DFT results

| crystal | space group | system | functional | remark | result |
|---|---|---|---|---|---|
| SnSe₂ (0001) (P3̄m1)/CdO (100) (Fm3̄m) interface | - | - | r2SCAN+rVV10 | - | separation work 0.515 J m-2; d_min (film–substrate) 2.91 angstrom; interface dipole potential 0.488 eV |
| Ca4PbTi3O12 | P21 | - | r²SCAN | - | magnetic moment per atom 0.00 Bohr magnetons per atom |
| C₄₉-TiSi₂/CdTe (001) | - | - | r2SCAN with HSE06 band edges | this method failed a lab check: a barrier's change between two contacts on one III–V crystal; this method failed a lab check: a barrier's change between two nitrides or other such compounds on Si or Ge | barrier height Φ_Bn 0.372 eV; barrier height Φ_Bp 0.871 eV |
| RuO₂ (100) (P4₂/mnm)/Pd (110) (Fm3̄m) interface, coincidence cell 2 | - | - | r2SCAN+rVV10 | - | separation work 2.02 J m-2; d_min (film–substrate) 2.00 angstrom; contact potential difference V_CPD 0.915 eV |
| Os (0001) on HfN (001) | - | - | r2SCAN+rVV10 | - | ideal work of separation (W_sep) 4.05 J m-2; min(W_sep, 2γ_metal) 4.05 J m-2; Young's contact angle 83.6 degrees; interfacial separation 2.48 angstrom |
| PtTeS/WSSe bilayer | - | - | r2SCAN+rVV10 | unreliable, as it has next to no gap | binding energy between the layers 16.8 meV/Å²; interlayer spacing 3.39 angstrom; interface dipole energy 0.318 eV |
| SrZrO₃ (001) (Pnma)/BaTiO₃ (010) (Amm2) interface, coincidence cell 3 | - | - | r2SCAN+rVV10 | - | separation work 2.80 J m-2; d_min (film–substrate) 2.01 angstrom; interface dipole potential 0.160 eV |
| Cs (100) (Im3̄m)/Mo₂N (001) (I4₁/amd) interface | - | - | r2SCAN+rVV10 | - | separation work 0.808 J m-2; d_min (film–substrate) 3.25 angstrom; contact potential difference V_CPD -1.71 eV |
| Al₂O₃ (0001) (R3̄c)/GeSb₂Te₄ (0001) (R3̄m) interface | - | - | r2SCAN+rVV10 | - | separation work 0.384 J m-2; d_min (film–substrate) 2.90 angstrom; interface dipole potential 0.692 eV |
| Ga₂O₃ (011̄2) (R3̄c)/RhF₃ (011̄2) (R3̄c) interface | - | - | r2SCAN+rVV10 | - | separation work 1.70 J m-2; d_min (film–substrate) 1.84 angstrom; interface dipole potential -2.33 eV |
| Ir (100) (Fm3̄m)/WO₃ (001) (P4/nmm) interface | - | - | r2SCAN+rVV10 | this method failed a lab check: work of separation | separation work 0.998 J m-2 |
| Si0.8125Ge0.1875/Ge0.9375Sn0.0625 on Si0.75Ge0.25(001) | - | - | HSE06 + SOC | - | ΔE_c (Ge₀.₉₃₇₅Sn₀.₀₆₂₅ relative to Si₀.₈₁₂₅Ge₀.₁₈₇₅) 0.362 eV; ΔE_v (Si₀.₈₁₂₅Ge₀.₁₈₇₅ relative to Ge₀.₉₃₇₅Sn₀.₀₆₂₅) -0.968 eV; calculated band gap of Si₀.₈₁₂₅Ge₀.₁₈₇₅ 1.01 eV; calculated band gap of Ge₀.₉₃₇₅Sn₀.₀₆₂₅ 0.401 eV |
| In (101) (I4/mmm)/Ag₂MoO₄ (111) (Fd3̄m) interface | - | - | r2SCAN+rVV10 | - | d_min (film–substrate) 2.27 angstrom; interface dipole potential -0.423 eV |
| Cr5B6 | Cmmm | (111) surface, no spin | GGA-PBEsol | - | work function Φ 5.12 eV |
| BaF₂ (111) (Fm3̄m)/LaVO₄ (001) (P2₁/c) interface | - | - | r2SCAN+rVV10 | - | separation work 0.825 J m-2; d_min (film–substrate) 2.26 angstrom; interface dipole potential -0.410 eV |
| Cu₃Al (100) (Pmmn)/PtS₂ (0001) (P3̄m1) interface | - | - | r2SCAN+rVV10 | - | d_min (film–substrate) 2.24 angstrom; interface dipole potential -0.459 eV |
| AlN (101̄0) (P6₃mc)/SrCO₃ (001) (Pnma) interface, coincidence cell 3 | - | - | r2SCAN+rVV10 | - | separation work 1.81 J m-2; d_min (film–substrate) 1.96 angstrom; interface dipole potential 4.11 eV |
| BeO (0001)B (P6₃mc)/Ba₃P₂O₈ (0001) (R3̄m) interface, coincidence cell 2 | - | - | r2SCAN+rVV10 | - | separation work 1.52 J m-2; d_min (film–substrate) 1.62 angstrom; interface dipole potential 2.01 eV |
| NbRu (101) (P4/mmm)/AlN (112̄0) (P6₃mc) interface | - | - | r2SCAN+rVV10 | this method failed a lab check: work of separation | separation work 3.41 J m-2 |
| NaF (100) (Fm3̄m)/Rb₂PtCl₆ (100) (Fm3̄m) interface, coincidence cell 2 | - | - | r2SCAN+rVV10 | - | separation work 0.157 J m-2; d_min (film–substrate) 2.80 angstrom; interface dipole potential -0.240 eV |
| NiSi₂ (111) (Fm3̄m)/BAs (111)B (F4̄3m) interface, coincidence cell 2 | - | - | r2SCAN+rVV10 with HSE06 band edges | this method failed a lab check: a barrier's change between two metals on one substrate | barrier height Φ_Bn 1.13 eV; barrier height Φ_Bp 0.620 eV |
| Pnma YAlO3(001) on P3221 SiO2(10-10) | - | - | r2SCAN+rVV10 | - | d_min (film–substrate) 1.61 angstrom |
| Si (110) (Fd3̄m)/MgSiN₂ (010) (Pna2₁) interface | - | - | r2SCAN+rVV10 | - | separation work 2.39 J m-2; d_min (film–substrate) 1.76 angstrom; interface dipole potential 1.69 eV |
| AlGaN (62.5% Al)/InAlN (6.25% In) heterojunction, coherently strained to (101̄0)-oriented AlN | - | - | HSE06 + SOC | this method failed a lab check: barrier for holes | ΔE_v (Al₀.₆₂₅Ga₀.₃₇₅N relative to In₀.₀₆₂₅Al₀.₉₃₇₅N) 0.213 eV |